SCAN predicts that In3Ag5O4 (Cmmm, No. 65) (remark: doubtful: it includes the strain energy of another functional's geometry) has a formation energy of -0.54 eV/atom.